Task: estimate the harmonic transition-state theory on RPBE//rev-vdW-DF2 result for the reaction Sc(Me-amd)3* → Sc(CH3NC(CH3)NCH2)(Me-amd)2* + H* on Al/Sc-terminated Al3Sc(111) precovered with 3.4 C2H5 per nm² (2.03 nm² cell, Me-amd: N,N'-dimethylacetamidinate) (remark: may be too fast, as any rise to the separated fragments isn't counted).
Answer: log10 of the reactive uptake coefficient at 300 °C, excluding site blocking by the layer -43.0

Task: estimate the harmonic transition-state theory on r2SCAN+rVV10//rev-vdW-DF2 result for the reaction CH3CH(CH3)OH* → CH3C(CH3)OH* + H* on Rh(111) precovered with 2.5 Me-amd per nm² (1.57 nm² cell, Me-amd: N,N'-dimethylacetamidinate) (remark: the same calculation in rev-vdW-DF2 missed its lab check on clean surfaces' barriers; any barrier to entering the layer is left out; the slab's lower magnetic state isn't used; may be too fast, as any rise to the separated fragments isn't counted).
Answer: log10 of the reactive uptake coefficient at 300 °C, excluding site blocking by the layer -3.3

Q: What does harmonic transition-state theory on RPBE//rev-vdW-DF2 give for the reaction Mo(N(CH3)2)4* → Mo(N(CH3)2)3* + N(CH3)2* on Mo(110) precovered with 11.4 Si per nm² (1.75 nm² cell) (remark: the surface itself rearranges; DFT didn't follow the whole path; may be too fast, as any rise to the separated fragments isn't counted)?
A: The log10 of the reactive sticking coefficient at 300 °C is -16.7.

Q: What does harmonic transition-state theory on rev-vdW-DF2 give for the reaction NiCp(NO)* → Ni(NO)* + (Cp)* on Ni-terminated δ-Ni2Si(100) (axes b < a < c) precovered with 2.9 N(CH3)2 per nm² (surface cell area 1.05 nm²) (remark: this method missed its lab check on clean surfaces' barriers; the barrier may be too high, as the path starts above the reactants' lowest state; the layer rearranges into a higher form than its reference, and a lower one may exist; a lower path, on which other bonds change too, may exist; may be too fast, as any rise to the separated fragments isn't counted)?
A: The log10 of the reactive uptake coefficient at 300 °C, excluding site blocking by the layer is 0.0.

Q: What does harmonic transition-state theory on rev-vdW-DF2 give for SiH₂Cl₂(ad) → SiH₂Cl(ad) + Cl(ad) on Ni/Si-terminated NiSi(111) precovered with CH₂CHCH₂ at 1.7 × 10¹⁴ cm⁻² (surface cell area 1.16 nm²) (remark: this method missed its lab check on clean surfaces' barriers; any barrier to entering the layer is left out; the saddle is mainly another motion than the bond's breaking)?
A: The log10 of the reactive uptake coefficient at 300 °C, excluding site blocking by the layer is -1.3.

Task: estimate the harmonic transition-state theory on r2SCAN+rVV10//rev-vdW-DF2 result for the elementary step H₂O₂_ad → 2 OH_ad on Ir(111) with a Cl precoverage of 7.8 × 10¹⁴ atoms/cm² (surface cell area 1.03 nm²) (remark: the same calculation in rev-vdW-DF2 missed its lab check on clean surfaces' barriers; the saddle has no imaginary mode on a rigid slab; the layer rearranges into a higher form than its reference, and a lower one may exist; the search may have missed a lower arrangement of the layer; any barrier to entering the layer is left out; the saddle is mainly another motion than the bond's breaking).
Answer: log10 of the reactive uptake coefficient at 300 °C, excluding site blocking by the layer -0.1

Task: estimate the harmonic transition-state theory on RPBE//rev-vdW-DF2 result for Al(CH₃)₂Cl(ad) → Al(CH₃)₂(ad) + Cl(ad) on Al/Ni-terminated NiAl(110) precovered with PF₃ at 3.2 × 10¹⁴ cm⁻² (surface cell area 0.94 nm²) (remark: no saddle was found on the path; may be too fast, as any rise to the separated fragments isn't counted).
Answer: log10 of the reactive uptake coefficient at 300 °C, excluding site blocking by the layer -14.3

Q: What does harmonic transition-state theory on RPBE//rev-vdW-DF2 give for the reaction Cu(hfac)(cod)* → Cu(cyclo[CH2CH2CHCHCH2CHCHCH])(hfac)* + H* on Al-terminated θ-CuAl2(001) precovered with 15.9 Al per nm² (1.83 nm² cell, cod: 1,5-cyclooctadiene, hfac: hexafluoroacetylacetonate) (remark: may be too fast, as any rise to the separated fragments isn't counted)?
A: The log10 of the reactive sticking coefficient at 300 °C is -12.8.

Q: What does harmonic transition-state theory on r2SCAN+rVV10//rev-vdW-DF2 give for the reaction Co(tmeda)Cl2* → Co(CH3N(CH2)CH2CH2N(CH3)CH3)Cl2* + H* on Si-terminated CoSi2(111) precovered with 8.1 Cl per nm² (1.49 nm² cell, tmeda: tetramethylethylenediamine) (remark: the same calculation in rev-vdW-DF2 missed its lab check on clean surfaces' barriers; the barrier may be far too high, as the path may not begin at the reactant's lowest pose; the surface itself rearranges; may be too fast, as any rise to the separated fragments isn't counted)?
A: The log10 of the reactive uptake coefficient at 300 °C, excluding site blocking by the layer is -23.3.

Q: What does harmonic transition-state theory on rev-vdW-DF2 give for the decomposition of surface-bound CH₃CH(CH₃)OH to surface-bound CH₃C(CH₃)OH and H on Ru(0001) with 2.9 coadsorbed PF₃ per nm² (surface cell area 1.02 nm²) (remark: this method missed its lab check on clean surfaces' barriers; any barrier to entering the layer is left out; may be too fast, as any rise to the separated fragments isn't counted)?
A: The log10 of the reactive uptake coefficient at 300 °C, excluding site blocking by the layer is -1.4.

Task: estimate the harmonic transition-state theory on RPBE//rev-vdW-DF2 result for MoOCl₄* dissociation into MoCl₄* and O* on Si-terminated Mo₃Si(110) with 14.8 preadsorbed H atoms per nm² (surface cell area 1.35 nm²) (remark: the saddle has no imaginary mode on a rigid slab; the layer rearranges into a higher form than its reference, and a lower one may exist; any barrier to entering the layer is left out; the saddle is mainly another motion than the bond's breaking; may be too fast, as any rise to the separated fragments isn't counted).
Answer: log10 of the reactive uptake coefficient at 300 °C, excluding site blocking by the layer -4.8

Q: What does harmonic transition-state theory on rev-vdW-DF2 give for the reaction AlH3(N(CH3)3)* → AlH2(N(CH3)3)* + H* on Al-terminated RuAl(100) precovered with 13.0 F per nm² (surface cell area 1.07 nm²) (remark: this method missed its lab check on clean surfaces' barriers; the surface itself rearranges; the layer rearranges into a higher form than its reference, and a lower one may exist; no saddle, as the path falls straight to the products; may be too fast, as any rise to the separated fragments isn't counted)?
A: The log10 of the reactive uptake coefficient at 300 °C, excluding site blocking by the layer is 0.0.